We ran rVV10 on a freestanding sheet of Sn<sub>2</sub>TaS<sub>4</sub>Se<sub>2</sub> [No. 8] (number of layers: 1) (remark: doubtful) and found that its work function is 5.57 eV.
We ran r²SCAN on GaZn<sub>8</sub>Ni<sub>6</sub> [No. 148] and found that its density of states within about 0.4 eV of the Fermi level is 0.498 states/eV per atom.
We ran HSE06 on Rh4Co [C2/m] and found that its magnetic moment is 0.55 μB/atom.
When the (101) surface plane of Zr<sub>2</sub>La<sub>2</sub>O<sub>5</sub>Te<sub>2</sub> [No. 139] (film thickness 4.1 Å) is calculated with PBEsol, the calculated smallest direct gap is 1.200 eV.
We ran PET-MAD-S 1.6 (machine-learned potential) on the (100) surface plane of W<sub>3</sub>Si<sub>4</sub> [No. 139] (film thickness 6.3 Å) and found that its surface energy is 3.03 J/m2.
When K incorporated on the Sr sublattice (K<sub>Sr</sub>) in InAu<sub>4</sub>Sr [No. 216] (x_K = 25%) is calculated with SCAN, the refractive index at 193 nm is 1.348 and the extinction coefficient at 193 nm is 1.496.
When WLa<sub>2</sub>O<sub>6</sub> [No. 31] is calculated with HSE06, the calculated smallest direct gap is 4.413 eV.
When ordered Zr<sub>0.6</sub>Ti<sub>0.4</sub>S<sub>2</sub> [No. 12] is calculated with r²SCAN+D3(BJ) (remark: doubtful), the electron effective mass is 0.89 m_e.
When a freestanding sheet of CdI<sub>2</sub> (cadmium iodide) [No. 164] (2L) is calculated with LDA, the ionization potential is 6.53 eV.
When a neutral Y-on-Ag antisite (Y<sub>Ag</sub>) in AgPt<sub>2</sub>Y<sub>5</sub> [No. 140] (32-atom supercell, referenced to the pure elements) is calculated with r²SCAN, the formation energy is 1.69 eV.
When ScK<sub>3</sub>F<sub>6</sub> [No. 12] is calculated with HSE06, the lattice constant a is 10.76 Å, the lattice constant b is 6.294 Å, the lattice constant c is 6.331 Å, the density is 2.579 g/cm³, the mean distance to the nearest neighbour is 2.203 Å and the β of the conventional cell is 123.9 °.
When the (100) surface of KSnH [Ama2] (7.0 Å film) is calculated with r²SCAN, the electron affinity is 1.34 eV.
We ran r²SCAN on IrMn<sub>3</sub>Si [No. 198] and found that its calculated band gap is 0.00 eV.
We ran PBEsol on Li3ClI2 [Imm2] and found that its lowest optical phonon at the zone centre (negative if imaginary) is 41.71 cm⁻¹.
When the (110) surface plane of RuTi<sub>3</sub> [No. 123] (film thickness 8.6 Å) is calculated with r²SCAN, the work function is 4.13 eV.
When SnIn<sub>2</sub>AgAuCu [No. 25] is calculated with PET-OMAD-S (machine-learned potential), the energy of mixing from Au2AgIn2Sn and Cu2AgIn2Sn in the P-4m2 structure is 4.014 meV/atom.